{"compound": "V2O3F3", "space_group": "P1", "system": "Nb-on-vanadium substitution (Nb_V) (site 1 of 4), site fraction 1/12", "method": "r2SCAN+rVV10", "theoretical widest DOS gap near the Fermi level EF [eV]": 1.214, "theoretical energy separation between the highest filled and lowest empty states [eV]": 0.731}
{"compound": "Y3BiC6N12", "space_group": "R3", "method": "HSE06 hybrid DFT", "atomic volume [Å³ per atom]": 16.6}
{"compound": "Mg2LaZn2", "space_group": "I4/mmm", "system": "(100) surface, 6.5 Å film", "method": "DFT-LDA", "remark": "doubtful: it includes the strain energy of another functional's geometry", "surface energy γ [J/m^2]": 1.03}
{"compound": "ScZr3Sn2", "space_group": "P-4m2", "system": "neutral missing Zr atom (V_Zr) (8-fold site), 24-atom supercell", "method": "HSE06 hybrid DFT", "density of states N(E) averaged over approximately EF ± 0.4 eV [states/eV per atom]": 0.633}
{"compound": "TaGe", "space_group": "P2_13", "system": "Sn-on-Ge substitution (Sn_Ge), site fraction 1/16", "method": "r2SCAN+SOC", "density of states N(E) averaged over approximately EF ± 0.4 eV [states/eV per atom]": 0.338}
{"compound": "ordered Sn0.0625Si0.4375Ge0.5", "space_group": "Pmm2", "system": "neutral antisite Si on the Ge sublattice (Si_Ge) (site 3 of 6), 32-site supercell, all Δμ = 0 relative to the elemental phases", "method": "DFT-LDA", "remark": "doubtful: it includes the strain energy of another functional's geometry", "defect formation enthalpy ΔHf [eV]": 0.03}
{"compound": "AuAl", "space_group": "P4/nmm", "system": "neutral missing Au atom (V_Au), aluminum-rich, 32 atoms/cell", "method": "HSE06 hybrid DFT", "remark": "doubtful: it includes the strain energy of another functional's geometry", "defect formation enthalpy ΔHf [eV]": 0.52}
{"compound": "Pt3In", "space_group": "I4/mmm", "system": "(1 0 0) surface, thickness t = 4.1 Å", "method": "r2SCAN meta-GGA", "density of states N(E) averaged over approximately EF ± 0.2 eV [states/eV per atom]": 0.893}
{"compound": "Cd2HgSSe2", "space_group": "P3m1", "method": "optB88-vdW", "theoretical energy separation between the highest filled and lowest empty states [eV]": 0.000}
{"compound": "Fe2Pt2Pd5", "space_group": "C2/m", "system": "(001) surface, 7.8 Å film", "method": "HSE06 hybrid DFT", "WF [eV]": 4.48}
{"compound": "HfNb2CN2", "space_group": "I4mm", "system": "(110) surface, 8.9 Å film", "method": "HSE06 hybrid DFT", "remark": "doubtful: it includes the strain energy of another functional's geometry", "surface energy γ [J/m^2]": 1.55}
{"compound": "ScTlSe2", "space_group": "R-3m", "method": "GGA-PBEsol", "electron band mass [m_0]": 0.74}
{"compound": "GaAl3PAs3", "space_group": "Pmm2", "system": "neutral antisite P on the Ga sublattice (P_Ga), 32-atom supercell", "method": "DSH", "remark": "doubtful", "theoretical widest DOS gap near the Fermi level EF [eV]": 0.708}
{"compound": "Nb5SiAs2", "space_group": "C2/c", "system": "neutral H in an interstitial position (H_i), 32-atom supercell", "method": "r2SCAN meta-GGA", "largest host-atom relaxation distance [Å]": 0.107}
{"compound": "Ti3FeN", "space_group": "Cmcm", "method": "r2SCAN meta-GGA", "ΔHf [eV per atom]": -0.89}
{"compound": "La14InSn", "space_group": "P4/mmm", "system": "neutral missing La atom (V_La) (site 2 of 5), 32-site supercell, all Δμ = 0 relative to the elemental phases", "method": "r2SCAN+SOC", "remark": "doubtful: it includes the strain energy of another functional's geometry", "defect formation enthalpy ΔHf [eV]": 1.43}